Simulation summary

We ran DFT (PBEsol) on ZnSe (space group Fm-3m) (+3% biaxial strain in the (001) plane, other dimensions held) and found that its lowest optical-branch frequency at the BZ center (negative for an imaginary mode) is -50.65 cm⁻¹. We ran PET-OMAD-S (machine-learned potential) on CuAu2In (space group P4/mmm, No. 123) and found that its enthalpy of formation is -0.08 eV/atom. When AuSi (space group Immm, No. 71) is calculated with HSEsol (remark: without LO-TO splitting), the maximum zone-center phonon frequency (no LO-TO splitting) is 426 cm⁻¹. We ran r2SCAN meta-GGA on FeCuN (space group P4/nmm, No. 129) (remark: doubtful) and found that its lowest optical-branch frequency at the BZ center (negative for an imaginary mode) is 82.66 cm⁻¹.